Simulation summary

(10-10) face of AlN with no preadsorbed species, etch step CF3I(g) → CF2 (on 1 Al) + F (on 1 Al) + I (on 1 Al), where the CF2 is held only through its F, with no bond from its C to the surface (CF3I breaking its C-I bond), supercell cross-section 0.93 nm² / HSE06-D3(BJ)//r²SCAN+rVV10 (remark: not checked against measurements) / ΔE‡ relative to the adsorbed reactants 1.22 eV / transition-state energy relative to the separated reactants -0.03 eV
aqueous H3PO4 etching step breaking the Si-O bond of SiH(CH3)2-OSiH3 (silylated oxide or low-k film cluster model), microsolvated by 3 additional H2O, c(etchant) = 1 mol/L, direct path without an adduct / ωB97M-V/SMD//B3LYP-D4 (remark: this method missed its lab check) / gas-phase electronic contribution to the activation free energy at 25 °C -13.0 kJ mol⁻¹ / implicit solvation contribution to the free energy barrier at 25 °C 49.7 kJ mol⁻¹ / ΔZPE term of the free-energy barrier ΔG‡ at 25 °C -1.2 kJ mol⁻¹ / thermal enthalpy contribution to ΔG‡ at 25 °C 0.9 kJ mol⁻¹ / contribution of the entropy of activation to ΔG‡ at 25 °C (−TΔS‡) 52.4 kJ mol⁻¹